DFT results

- BaGa₂O₇B₂(10-14) surface (#155), O-terminated, with Ga, O and O beneath: r²SCAN filled surface states above valence top 0.46 eV, empty surface states below conduction bottom 0.46 eV, tensile surface stress averaged over directions 0.0 N/m
- CuSrP₂O₇ (#14), v_O×, in the oxygen-rich limit, 4e position at fractional coordinates 0.48, 0.64, 0.15: r²SCAN formation energy 4.14 eV
- Heusler Ni2ZrGa (Fm-3m), (100) surface, ending in 2 Ni over ZrGa: r²SCAN work function 4.51 eV
- Ba-Sr-Ir compound BaSr₂Ir (#63): r²SCAN+rVV10 exfoliation energy 42.8 meV/Å², exfoliation energy 228 meV/atom, layer states at Fermi level 0.38 per eV per atom, layer work function 2.76 eV, layer thickness between outermost nuclei 4.68 Å
- AlN (aluminum nitride), C_N-Li_Al: PBE0 (remark: C_N–Li_Al(+3) can rearrange into a lower defect; C_N–Li_Al(+2) has rearranged away from the named sites; C_N–Li_Al can rearrange into a lower defect) transition level above valence band (+3/+2) 1.55 eV
- BaY2CuO5 (Pnma), (011) surface, ending in Cu over 2 O, from the bulk band edges: HSE06 electron affinity 1.89 eV
- Bi₂S₆O₂₁ (#2), Hᵢ, in the growth regime where the defect forms most readily: r²SCAN+rVV10 with HSE06 band edges formation energy with Fermi level at valence band top (charge +1) -2.31 eV, formation energy with Fermi level at valence band top (charge -1) 4.13 eV
- Ca₂Pd₂Si (calcium palladium silicide) (#43), (100) surface plane, terminated by a half-occupied layer of Si, with Ca beneath: r²SCAN tensile surface stress averaged over directions 1.2 N/m
- Y₅Si₁.₅Sn₁.₅ (#193), random mixed crystal: r²SCAN formation energy -0.81 eV/atom
- Zr3O3N2 (Cmcm), N vacancy, in the growth that favours it most: r²SCAN with HSE06 band edges formation energy with Fermi level in mid gap 1.74 eV
- wurtsalt ZnZrN2 (P3m1), Zr vacancy: r²SCAN with HSE06 band edges (remark: further charges may be stable) transition level above valence band (+2/-4) 1.21 eV, transition level below conduction band (+2/-4) 2.00 eV
- zircon-type ZrSiO₄, P_Si-Y_Zr: HSE06 (remark: some electrons of P_Si(-3) may be the host's own) binding energy (positive if they attract) (Fermi level at the host's own trapped electron's level) -0.32 eV
- Ca-Ag-Bi compound CaAgBi (#186), (10-10) surface plane, AgBi-terminated, with 2 Ca beneath: r²SCAN+rVV10 tensile surface stress averaged over directions 0.4 N/m
- Sr₂CaMoO₆ (strontium calcium molybdenum oxide) (#14), (010) surface plane, O-terminated, with O and Sr beneath, from the bulk band edges: r²SCAN ionization energy 6.56 eV
- CsErCdTe₃ (cesium erbium cadmium telluride) (#63), Cs_Cd: HSE06 (remark: 4f levels left out) transition level above valence band (+1/0) 0.56 eV, transition level below conduction band (+1/0) 1.64 eV
- Sr₂TiO₉P₂ (#9), Ho_Sr, Wyckoff site 4a, x = 0, y = 0.38, z = 0.5: r²SCAN with HSE06 band edges (remark: further charges may be stable) zero phonon line (hole capture at charge 0) 3.45 eV, relaxation energy (hole capture at charge 0) 0.94 eV, mean phonon energy (hole capture at charge 0) 89 meV, lower bound on the Huang Rhys factor (hole capture at charge 0) 10.5, classical barrier to nonradiative capture (hole capture at charge 0) 1.68 eV, emission peak if radiative (hole capture at charge 0) 2.51 eV
- LiCa₂C₃H (#127), Si_C, 4g site at (0.36, 0.86, 0), under growth conditions most favorable to the defect: r²SCAN with HSE06 band edges formation energy with Fermi level at valence band top (charge +1) 1.97 eV, formation energy with Fermi level at valence band top (charge 0) 1.79 eV
- InZnAsTe (#160), v_As: r²SCAN+rVV10 with HSE06 band edges (remark: further charges may be stable) zero phonon line (electron capture at charge 0) 0.61 eV, relaxation energy (electron capture at charge 0) 0.21 eV, mean phonon energy (electron capture at charge 0) 15 meV, lower bound on the Huang Rhys factor (electron capture at charge 0) 14.7, classical barrier to nonradiative capture (electron capture at charge 0) 0.19 eV, emission peak if radiative (electron capture at charge 0) 0.40 eV
- ordered CaSe₀.₈S₀.₂(010) surface (#71), Ca₅Se₄S-terminated, with Ca₅Se₄S beneath: r²SCAN+rVV10 outer atoms move out from slab middle (Ca) -0.08 Å, outer atoms move out from slab middle (Se) 0.07 Å, outer atoms move out from slab middle (S) -0.06 Å
- In2SiS3 (P-1), (100) surface, ending in In over S, from the bulk band edges: HSE06 ionization energy 5.04 eV
- PtSeS (#166): r²SCAN+rVV10 formation energy -0.42 eV/atom
- aragonite CaCO₃ (#62), v_Ca: r²SCAN with HSE06 band edges (remark: further charges may be stable) unpaired electrons (charge -1) 1, unpaired electrons (charge -2) 0.00
- Ca3Mn2O7 (Cmc21), (110) surface, ending in O (out of CaO) over Ca (out of CaO) and O, from the bulk band edges: HSE06 electron affinity 4.18 eV
- Y₂B₅ (yttrium boride) (#14), (001) surface plane, terminated by a half-occupied layer of Y, with B, Y, B, B, 2 B, 2 B, B, B, Y, B and 2 Y beneath: r²SCAN surface energy 2.22 J/m2